{"compound": "BaAuIn2Ge", "space_group": "I4mm", "system": "(100) surface, 7.0 Å film", "method": "PET-OMAD-S (machine-learned potential)", "surface energy per unit area [J/m²]": 0.7}
{"compound": "β-RbCrCl₃(100) slab", "space_group": "C2/m, No. 12", "system": "12.0 Å thick film", "method": "DFT (PBEsol)", "remark": "not the ground state", "surface energy per unit area [J/m²]": 0.1}
{"compound": "CaMg₃Cu₃(0001) slab", "space_group": "P6₃/m, No. 176", "system": "10.6 Å thick film", "method": "DFT (PBEsol)", "surface energy per unit area [J/m²]": 0.9}
{"compound": "La2Sc4Ge3O2", "space_group": "I4/mmm", "system": "(101) surface, 12.6 Å film", "method": "MACE-MPA-0 (machine-learned potential)", "surface energy per unit area [J/m²]": 1.1}
{"compound": "CaMg₅As₄(11-20) slab", "space_group": "P-3m1, No. 164", "system": "8.6 Å thick film", "method": "PET-OMAD-S (machine-learned potential)", "surface energy per unit area [J/m²]": 0.8}
{"compound": "MgCdSTe", "space_group": "R3m", "system": "(11-20) surface, 6.5 Å film", "method": "DFT (r2SCAN)", "surface energy per unit area [J/m²]": 0.4}
{"compound": "Ta4Au", "space_group": "Fmmm", "system": "(001) surface, 11.3 Å film", "method": "DFT (PBEsol)", "surface energy per unit area [J/m²]": 2.6}
{"compound": "ScRuPtSn(100) slab", "space_group": "I-4m2, No. 119", "system": "4.3 Å thick film", "method": "DFT (PBEsol)", "surface energy per unit area [J/m²]": 1.6}
{"compound": "CsAuF6", "space_group": "R-3m", "system": "(11-20) surface, 4.0 Å film", "method": "r2SCAN+rVV10", "surface energy per unit area [J/m²]": 0.2}
{"compound": "Mg4ZnSn3", "space_group": "P4/mmm", "system": "(110) surface, 4.5 Å film", "method": "r2SCAN+D3(BJ)-ATM", "surface energy per unit area [J/m²]": 0.7}
{"compound": "SrAg₃Ga(100) slab", "space_group": "I4mm, No. 107", "system": "7.0 Å thick film", "method": "optB88-vdW", "remark": "doubtful: it includes the strain energy of another functional's geometry", "surface energy per unit area [J/m²]": 0.8}
{"compound": "RhIn₂(10-10) slab", "space_group": "P-62m, No. 189", "system": "6.4 Å thick film", "method": "HISS", "remark": "doubtful: it includes the strain energy of another functional's geometry", "surface energy per unit area [J/m²]": 1.2}